First-principles data

crystal  symmetry  functional  ΔE_f [eV per atom]  experiment
orthorhombic Ga2ZnMg2  Fdd2, orthorhombic  PBEsol  -0.10  -
K2ZrH6  P-62m  r²SCAN+rVV10  -0.45  -
tetragonal SnCaAs  P4/nmm, tetragonal  r2SCAN  -0.64  -
orthorhombic PtTaTe5  Cmcm, orthorhombic  r²SCAN+rVV10  -0.39  -
cubic sodium hexafluorobismuthate (NaBiF6)  Fm-3m, cubic  r2SCAN  -2.33  -
Li3Lu2Te4  R-3m  r2SCAN  -1.29  -
SrLaH4  P4/mmm  r2SCAN  -0.67  -
hexagonal LaBaTlF6  P-6, hexagonal  r2SCAN  -3.82  -
hexagonal MgCa4  P63/mmc, hexagonal  r2SCAN  0.05  -
hexagonal Cu5NaS3  P6322, hexagonal  r2SCAN  -0.45  -
CdI2-type zinc(II) hydroxide  -  r2SCAN  -1.25  Zn(OH)2 (beta): formation enthalpy = -641.91 kJ/mol (298 K)
orthorhombic ZrK2P2  Ibam, orthorhombic  r²SCAN+rVV10  -0.84  -
tetragonal MgTeO4  I41md, tetragonal  r2SCAN  -1.73  -
rhombohedral AgYSe2  R-3m, rhombohedral  HSE06  -1.39  -
monoclinic IrCoTh2Si2  Cm, monoclinic  r2SCAN  -0.85  -
tetragonal PbLi2SiO4  I-42m, tetragonal  r2SCAN  -2.32  -
cubic Au4KCs3  Im-3m, cubic  r²SCAN+rVV10  -0.28  -
cubic Hg2YCa  Fm-3m, cubic  r2SCAN  -0.61  -
orthorhombic CrBaTe2  Cmcm, orthorhombic  r²SCAN+rVV10  -1.14  -
tetragonal magnesium dichloride (MgCl2)  I-42d, tetragonal  r²SCAN+rVV10  -2.10  MgCl2 (R-3m): formation enthalpy = -2.18 eV/atom
CaY3ScSi3  P-31m  PBEsol  -0.71  -
ZnGe2Se3  P3m1  r²SCAN+rVV10  -0.35  -
monoclinic Bi2TlF7  Cm, monoclinic  r2SCAN  -2.44  -
Ga3Si2HSe3  P-3m1  r²SCAN+D4  -0.44  -